Computed values

crystal	space group	case	theory	remark	result
RbIF	I4/mmm, #139	in the CsIF lattice	PET-MAD-S 1.6 (machine-learned potential)	-	single-crystal elastic constant C11 16.39 GPa; single-crystal elastic constant C12 -0.91 GPa; single-crystal elastic constant C13 7.41 GPa; single-crystal elastic constant C33 49.39 GPa; single-crystal elastic constant C44 0.15 GPa
Lu$_2$C	R$\bar{3}$m, #166	-	CHGNet 0.3.0 (machine-learned potential)	-	single-crystal elastic constant C11 91.23 GPa; single-crystal elastic constant C12 39.61 GPa; single-crystal elastic constant C13 15.92 GPa; single-crystal elastic constant C33 32.31 GPa; single-crystal elastic constant C44 -1.56 GPa
Al$_4$Mo	I4/m, #87	-	PBEsol	doubtful: the cell is unstable against strain in DFT	single-crystal elastic constant C11 125.7 GPa; single-crystal elastic constant C12 167.6 GPa; single-crystal elastic constant C13 93.22 GPa; single-crystal elastic constant C33 202.8 GPa; single-crystal elastic constant C44 49.51 GPa
AlAgPtMo	F$\bar{4}$3m, #216	-	PET-OMat-S (machine-learned potential)	doubtful: the cell is unstable against strain in DFT	single-crystal elastic constant C11 157.4 GPa; single-crystal elastic constant C12 175.6 GPa; single-crystal elastic constant C44 77.78 GPa